Computed values

A Sr–Si defect pair (Sr_Hf–Si_Hf) in ferroelectric orthorhombic hafnium dioxide was studied in HSE06 (remark: some electrons of Si_Hf–Sr_Hf(-4) may be the host's own), where its net magnetic moment of the defect with charge -4 equals 0 μB.